Simulation summary

crystal  symmetry  case  method  result
As2 Fe2 Ga2 O9  Pbam  temperature: 300  r2SCAN+U  four-phonon contribution to the total scattering rate of heat-carrying phonons at 300 K (BTE, r2SCAN+U) 7.0 %; thermal-conductivity-weighted median phonon mean free path Λ50 at 300 K (Boltzmann transport, r2SCAN with Hubbard U) 63.7 nm
Cr2 Mn2 Ni2 O9  P-3c1  temperature: 300  r2SCAN+U  four-phonon contribution to the total scattering rate of heat-carrying phonons at 300 K (BTE, r2SCAN+U) 2.3 %; thermal-conductivity-weighted median phonon mean free path Λ50 at 300 K (Boltzmann transport, r2SCAN with Hubbard U) 124.1 nm
VF2  Pmn21  temperature: 300  r2SCAN+U  four-phonon contribution to the total scattering rate of heat-carrying phonons at 300 K (BTE, r2SCAN+U) 13.0 %; thermal-conductivity-weighted median phonon mean free path Λ50 at 300 K (Boltzmann transport, r2SCAN with Hubbard U) 17.8 nm
Al1 B2 Mo1 O6  R-3  temperature: 300  r2SCAN+U  four-phonon contribution to the total scattering rate of heat-carrying phonons at 300 K (BTE, r2SCAN+U) 2.1 %; thermal-conductivity-weighted median phonon mean free path Λ50 at 300 K (Boltzmann transport, r2SCAN with Hubbard U) 94.1 nm
Mg1 Ni1 O2  R-3m  temperature: 300  r2SCAN+U  four-phonon contribution to the total scattering rate of heat-carrying phonons at 300 K (BTE, r2SCAN+U) 5.9 %; thermal-conductivity-weighted median phonon mean free path Λ50 at 300 K (Boltzmann transport, r2SCAN with Hubbard U) 44.2 nm; enhancement of lattice thermal conductivity by isotopic purification at 300 K (r2SCAN+U) 6.1 %
CaCu3O4  Pm-3n  temperature: 300, grain: 50  r2SCAN+U  four-phonon contribution to the total scattering rate of heat-carrying phonons at 300 K (BTE, r2SCAN+U) 4.3 %; thermal-conductivity-weighted median phonon mean free path Λ50 at 300 K (Boltzmann transport, r2SCAN with Hubbard U) 57.5 nm; r2SCAN+U lattice thermal conductivity at 300 K for a grain size of 50 nm, normalized to the bulk value 51 %
Mg15Ni14O32  R32  temperature: 300  r2SCAN+U  four-phonon contribution to the total scattering rate of heat-carrying phonons at 300 K (BTE, r2SCAN+U) 2.5 %; thermal-conductivity-weighted median phonon mean free path Λ50 at 300 K (Boltzmann transport, r2SCAN with Hubbard U) 91.3 nm
ZnNi2O4  I41/a  temperature: 300  r2SCAN+U  four-phonon contribution to the total scattering rate of heat-carrying phonons at 300 K (BTE, r2SCAN+U) 2.8 %; thermal-conductivity-weighted median phonon mean free path Λ50 at 300 K (Boltzmann transport, r2SCAN with Hubbard U) 101.7 nm
Mg4NiO5  R-3m  temperature: 300  r2SCAN+U  four-phonon contribution to the total scattering rate of heat-carrying phonons at 300 K (BTE, r2SCAN+U) 7.4 %; thermal-conductivity-weighted median phonon mean free path Λ50 at 300 K (Boltzmann transport, r2SCAN with Hubbard U) 22.0 nm; enhancement of lattice thermal conductivity by isotopic purification at 300 K (r2SCAN+U) 8.0 %
O11 Ti4 V2  P-1  temperature: 300  r2SCAN+U  four-phonon contribution to the total scattering rate of heat-carrying phonons at 300 K (BTE, r2SCAN+U) 7.5 %; thermal-conductivity-weighted median phonon mean free path Λ50 at 300 K (Boltzmann transport, r2SCAN with Hubbard U) 26.1 nm
Cu2NiSiO4  P2/m  temperature: 300  r2SCAN+U  four-phonon contribution to the total scattering rate of heat-carrying phonons at 300 K (BTE, r2SCAN+U) 13.1 %; thermal-conductivity-weighted median phonon mean free path Λ50 at 300 K (Boltzmann transport, r2SCAN with Hubbard U) 72.1 nm; enhancement of lattice thermal conductivity by isotopic purification at 300 K (r2SCAN+U) 2.9 %
spinel zinc ferrite  Fd-3m  temperature: 300  r2SCAN+U  four-phonon contribution to the total scattering rate of heat-carrying phonons at 300 K (BTE, r2SCAN+U) 5.9 %; thermal-conductivity-weighted median phonon mean free path Λ50 at 300 K (Boltzmann transport, r2SCAN with Hubbard U) 166.1 nm
nickel orthosilicate  Fd-3m  temperature: 300  r2SCAN+U  four-phonon contribution to the total scattering rate of heat-carrying phonons at 300 K (BTE, r2SCAN+U) 3.1 %; thermal-conductivity-weighted median phonon mean free path Λ50 at 300 K (Boltzmann transport, r2SCAN with Hubbard U) 128.0 nm
Li1 O2 V1  C2/m  temperature: 300  r2SCAN+U  four-phonon contribution to the total scattering rate of heat-carrying phonons at 300 K (BTE, r2SCAN+U) 10.4 %; thermal-conductivity-weighted median phonon mean free path Λ50 at 300 K (Boltzmann transport, r2SCAN with Hubbard U) 10.7 nm
Cs1 Li1 O12 Si4 V2  C2/m  temperature: 300  r2SCAN+U  four-phonon contribution to the total scattering rate of heat-carrying phonons at 300 K (BTE, r2SCAN+U) 8.9 %; thermal-conductivity-weighted median phonon mean free path Λ50 at 300 K (Boltzmann transport, r2SCAN with Hubbard U) 15.4 nm
mercury ferrite  Fd-3m  temperature: 300, grain: 50  r2SCAN+U  four-phonon contribution to the total scattering rate of heat-carrying phonons at 300 K (BTE, r2SCAN+U) 13.4 %; thermal-conductivity-weighted median phonon mean free path Λ50 at 300 K (Boltzmann transport, r2SCAN with Hubbard U) 6.2 nm; r2SCAN+U lattice thermal conductivity at 300 K for a grain size of 50 nm, normalized to the bulk value 75 %
Cr5 O12  P2_1/c  temperature: 300  r2SCAN+U  four-phonon contribution to the total scattering rate of heat-carrying phonons at 300 K (BTE, r2SCAN+U) 25.0 %; thermal-conductivity-weighted median phonon mean free path Λ50 at 300 K (Boltzmann transport, r2SCAN with Hubbard U) 4.2 nm
Be2 Cr1 Cu1 O4  P-3m1  temperature: 300  r2SCAN+U  four-phonon contribution to the total scattering rate of heat-carrying phonons at 300 K (BTE, r2SCAN+U) 6.7 %; thermal-conductivity-weighted median phonon mean free path Λ50 at 300 K (Boltzmann transport, r2SCAN with Hubbard U) 60.8 nm
Ag1 Mg2 O12 Pb2 V3  I4_1/acd  temperature: 300  r2SCAN+U  four-phonon contribution to the total scattering rate of heat-carrying phonons at 300 K (BTE, r2SCAN+U) 16.4 %; thermal-conductivity-weighted median phonon mean free path Λ50 at 300 K (Boltzmann transport, r2SCAN with Hubbard U) 2.7 nm
Mg1 O4 Si1 V1  Imma  temperature: 300  r2SCAN+U  four-phonon contribution to the total scattering rate of heat-carrying phonons at 300 K (BTE, r2SCAN+U) 4.0 %; thermal-conductivity-weighted median phonon mean free path Λ50 at 300 K (Boltzmann transport, r2SCAN with Hubbard U) 54.3 nm
C2 Cr1 Li1 O6  R-3  temperature: 300  r2SCAN+U  four-phonon contribution to the total scattering rate of heat-carrying phonons at 300 K (BTE, r2SCAN+U) 13.4 %; thermal-conductivity-weighted median phonon mean free path Λ50 at 300 K (Boltzmann transport, r2SCAN with Hubbard U) 24.0 nm
potassium cuprate(III)  Immm  -  r2SCAN+U  four-phonon contribution to the total scattering rate of heat-carrying phonons at 300 K (BTE, r2SCAN+U) 13.9 %
Bi1 Gd3 O14 Ti4  P2_1  temperature: 300  r2SCAN+U  four-phonon contribution to the total scattering rate of heat-carrying phonons at 300 K (BTE, r2SCAN+U) 6.5 %; thermal-conductivity-weighted median phonon mean free path Λ50 at 300 K (Boltzmann transport, r2SCAN with Hubbard U) 44.0 nm
F6 Fe2 Mg1  Pnnm  temperature: 300  r2SCAN+U  four-phonon contribution to the total scattering rate of heat-carrying phonons at 300 K (BTE, r2SCAN+U) 12.5 %; thermal-conductivity-weighted median phonon mean free path Λ50 at 300 K (Boltzmann transport, r2SCAN with Hubbard U) 7.6 nm